Y2ScInN4 (P4/mmm), +1.5% biaxial strain in the (001) plane by r2SCAN+D3(BJ) -> energy relative to the unstrained structure 6.785 meV per atom, average in-plane stress (tensile positive) 5.241 GPa
YSi2 (yttrium disilicide) (P6/mmm, #191), +1.2% axial strain in the [1-100] direction by DFT (r2SCAN) (remark: doubtful) -> energy relative to the unstrained structure -2.729 meV per atom
chalcopyrite-type zinc silicon phosphide, uniaxial [100] strain of +1.6%, laterally clamped by PET-OMat-S (machine-learned potential) -> energy relative to the unstrained structure 2.064 meV per atom, σ (uniaxial, tension positive) 2.120 GPa
Ag2HgGeS2Te2 (C2, #5), uniaxial [010] strain of -4.5%, laterally clamped by DFT (r2SCAN) -> energy relative to the unstrained structure 9.335 meV per atom, σ (uniaxial, tension positive) -2.460 GPa